formula & space group & method & electronic permittivity by r2SCAN \\
\hline
Ga₂CuCa₂As₃ & P6̄m2, no. 187 & DFT (r2SCAN) & 12.17 \\
CdRbAs & P4/nmm, no. 129 & DFT (r2SCAN) & 8.52 \\
K8Zn4Ge4O15(O2) & P21 & DFT (r2SCAN) & 2.90 \\
AlSc₂Rb₃F₁₂ & P1̄, no. 2 & DFT (r2SCAN) & 2.04 \\
ZrLu₂CaSeS₅ & P1, no. 1 & DFT (r2SCAN) & 5.90 \\
Ir₂RuTi₂Ge₂ & I4̄2d, no. 122 & DFT (r2SCAN) & 25.96 \\
ZnSr₂O₂Se & R3m, no. 160 & DFT (r2SCAN) & 4.42 \\
TaGaPbBaO₆ & F4̄3m, no. 216 & DFT (r2SCAN) & 5.25 \\
Cu2InGaS4 & I-42m & DFT (r2SCAN) & 7.92 \\
Mg₄Ca₅N₆ & C2/m, no. 12 & DFT (r2SCAN) & 5.41 \\
Be3CdPo4 & I-42m & DFT (r2SCAN) & 9.04 \\
BeB₂ON₂ & Cmc2₁, no. 36 & DFT (r2SCAN) & 3.94 \\